Computed values

Within transition-state theory on rev-vdW-DF2//r2SCAN+rVV10 (no better than guessing on published processes), the initial uptake of MoCl5 after the inhibitor (dimethylamino)trimethylsilane (100 Pa; a full layer wherever it stays) on bare Mo(110) versus amorphous Si3N4 with surface densities of 4.3 nm⁻² NH2 and 4.3 nm⁻² NH (precursor partial pressure 10 Pa) (remark: this method missed its lab check on sticking probabilities; first steps on ideal surfaces, not a film's selectivity; one patch of a glass that a learned potential made; the limits are for a further step that takes 1 s or no time; the slab has a lower form; this approach missed its lab check on selectivity; uptake on Mo(110) may be too high; uptake on Si3N4 may be too high) is found to have a lower limit of log10 of the uptake-rate ratio Mo(110)/Si3N4 at 550 °C of 0.4 and an upper limit of the common logarithm of the uptake rate on Mo(110) divided by that on Si3N4, 550 °C of 1.4.